Crystal	Space group	System	Functional	Remark	Result
Ba2MgP2	Cmc21	(100) surface, 8.9 Å film	HSE06 hybrid DFT	-	IP 3.49 eV
Ta3Pt	Pm-3n	-	HSE06 hybrid DFT	-	N(E) within ~0.4 eV of EF 0.808 states/eV per atom
(010)-oriented In2AlSb3 surface	Cm	5.8 Å slab	DFT (PBEsol)	-	surface formation energy 0.27 J/m^2
ordered Ba0.25Sr0.75InP	I4mm	-	SCAN+rVV10	doubtful: it includes the strain energy of another functional's geometry	alloy formation enthalpy from the P4/nmm parent compounds SrInP and BaInP 10.70 meV/atom